Computed values

Si(100)-(2×1):H,OH with one of each on every dimer and all OH along the same edge of the row, surface Si atom (bonded to O and 2 Si, and to Cl of the adsorbate; 1.5 Å below the adsorbate-free surface's top heavy atom) beside reacted SnCl4 (split into Cl3Sn (on Si) and Cl (on Si)), areal coverage of 0.85 per square nanometer; PBEsol ΔSCF on r2SCAN+rVV10 geometries (remark: its lab check passed, but had no case like this; the surface is metastable, as it has a lower form; other products may be lower); EB(Si 2p3/2) (adsorbate-free surface E_vac = 0, calibrated to one experimental line): 105.29 eV; Si 2p3/2 binding energy shift relative to the substrate peak: 1.58 eV